Computed values

r2SCAN predicts that In2GaBNP3 (P1, no. 1) (ε_biax = +2% in the (010) plane, all other strains zero) has an average electron effective mass of 0.12 m_0.
rVV10+SOC predicts that SrPb2Te3 (P-3m1, no. 164) has a lowest zone-center optical phonon frequency (negative if imaginary) of 31.97 cm^-1.